First-principles data

formula  symmetry  case  method  remark  result
cobaltite (cobalt sulfarsenide)  -  (010) slab, 11.0-Å-thick slab  DFT (LDA)  doubtful: it includes the strain energy of another functional's geometry  specific surface energy 1.65 J/m2
In$_{3}$Se$_{4}$  R-3m, No. 166  sheet, 2 ML  r2SCAN+D3(BJ)-ATM+SOC  doubtful  E$_{vac}$ − E$_{F}$ 5.09 eV